First-principles data

formula  system  theory  remark  residual energy change of the relaxed slab with the Ar and everything it emitted, at rest, versus the pristine slab and the isolated projectile [eV]
silicon (111) terminated atop every surface silicon atom by hydrogen, with 7.8 hydrogen per nm² exchanged for chlorine  one impact of a neutral 25 eV Ar atom, incident along the normal, on a line that passes 1.72 Å from Cl 2.1 Å above the top and 1.72 Å from Si at the top, slab at 0 K  RPBE on r2SCAN geometries  not checked against measurements; one trajectory, not a mean  6.71